formula & system & theory & remark & result \\
\hline
a regular Al-O bond near the interface of amorphous Al2O3 on monolayer WSe2 & 1.8 Å into the amorphous Al2O3 from interface 1, total charge 0, reaction: among the atoms of Al-O + HF, a step that breaks Al-O and O-H and forms Al-F and O-H & r2SCAN+rVV10 + harmonic transition-state theory & one path at one site in one model; a more direct path may be much lower; may include a change elsewhere in the stack; the top is that of the reactants' approach, before the bond breaks; only H's modes are counted, with one too many at the saddle; no tunnelling; not checked against measurements & k$_f$,H/k$_f$,D at 125 °C 1.0; k$_f$,H/k$_f$,D at 400 °C 1.0 \\
O vacancy close to the GaN(0001)/Al$_2$O$_3$ interface & 1.1 Å into the amorphous Al2O3 from interface 1, the Ga face, (0001), of GaN against Al2O3, total charge +2, reaction: H in the O vacancy + H on a nearby anion → the vacancy + H2 & r2SCAN + harmonic transition-state theory & one path at one site in one model; only H's modes are counted; no tunnelling; not checked against measurements & k$_f$,H/k$_f$,D at 125 °C 2.7; k$_f$,H/k$_f$,D at 400 °C 2.0; KIE (k$_H$/k$_D$) of the reverse reaction at 125 °C 1.6; KIE (k$_H$/k$_D$) of the reverse reaction at 400 °C 1.7 \\